formula; system; method; remark; result
SiO2-covered Si(110); "Si atom (bonded to 1 H at 1.52 Å, 1 O at 1.72 Å and 3 Si at 2.36 to 2.43 Å; bonded to the added H; 0.5 Å into the Si from the interface) at interstitial H (charge -1; 0.1 Å into the Si from the interface) in a stack"; HSE06 ΔSCF; "atoms' shifts narrowly missed their lab check; one small model of the interface; the frozen core made Si's shifts 12% too large in test molecules"; core-level Si 2p binding-energy shift (relative to the mean line inside the Si without the defect) -0.13 eV
amorphous mixed oxide of indium, gallium and zinc in the atomic proportions 1:4:1; O atom (bonded to 4 Ga at 1.97 to 2.12 Å), defect-free, quenched sample 2; r2SCAN with semicore states; "such values missed their lab check; a learned potential made the glass"; quadrupole coupling C_Q of ¹⁷O 4.13 MHz
amorphous In-Zn-O with In:Zn = 1:5; "Zn atom (bonded to 4 O; 3.45 Å from the defect) at interstitial H (charge -1; as H on metal; nearest metals Zn at 1.6 Å, Zn at 1.9 Å, Zn at 2.4 Å, Zn at 2.4 Å and Zn at 2.9 Å)"; r²SCAN; "such values missed their lab check; a learned potential made the glass; usually not the lowest form at this charge; the sign means little, as η is near 1"; "quadrupole coupling C_Q of ⁶⁷Zn 9.6 MHz; field-gradient asymmetry η 0.95"
adsorbed CN layer on the Si-terminated (210) surface of HfSi (lattice constants b < c < a); 1.07 nm² cell; rev-vdW-DF2; not checked against measurements; "mean formation energy per adsorbate (0.9 per nm², against CH4(g), NH3(g) and H2(g)) 1.80 eV; mean formation energy per adsorbate (1.9 per nm², against CH4(g), NH3(g) and H2(g)) 1.97 eV; mean formation energy per adsorbate (3.7 per nm², against CH4(g), NH3(g) and H2(g)) 2.01 eV; mean formation energy per adsorbate (5.6 per nm², against CH4(g), NH3(g) and H2(g)) 2.13 eV; mean formation energy per adsorbate (13.1 per nm², against CH4(g), NH3(g) and H2(g)) 3.25 eV"